{"compound": "cubic Mg2AlNbO6", "space_group": "Fm-3m", "method": "BEEF-vdW", "ΔH_f [eV atom⁻¹]": -2.46}
{"compound": "hexagonal ZrMn6GaSi5", "space_group": "P-6m2", "method": "HSE06", "net spin moment [Bohr magnetons per atom]": 1.69}
{"compound": "tetragonal neptunium", "space_group": "P4/nmm", "system": "+3.6% biaxial strain in the (001) plane", "method": "SevenNet-l3i5 (machine-learned potential)", "E_strain [meV atom⁻¹]": 34.30, "direction-averaged in-plane stress σ_ip (positive for tension) [GPa]": 8.419}
{"compound": "Rh2O3(II)-type aluminium oxide", "method": "r²SCAN", "volumetric mass density [g/cm³]": 4.081, "mean nearest-neighbor separation [Å]": 1.857, "length of lattice vector a [Å]": 7.012, "length of lattice vector b [Å]": 4.796, "lattice parameter c [Å]": 4.935, "mean Al-site bond distance (CN = 6) [Å]": 1.924, "measured": "Al2O3 (R-3c): density 3.96 g/cm³ (ceramic, sintered)"}